Simulation summary

formula & space group & method & bulk elastic modulus [GPa] \\
\hline
Mn2Fe2Co3 & Imm2 & MEAM (force field) & 177 \\
Na2AgCl3 & Fmmm & PBEsol & 34 \\
HfTi2AlN & Cmcm & PBEsol & 153 \\
LaAu4Ag2 & I4/mmm & HSE06 & 99 \\
Pd2PtGe2 & Cmc21 & PBEsol & 163 \\
MoWPt4Si6 & Pm & MACE-MPA-0 (machine-learned potential) & 212 \\
La2ScAlO6 & R-3 & MACE-MPA-0 (machine-learned potential) & 174 \\
Pt2CuIn4 & R-3m & PBEsol & 97 \\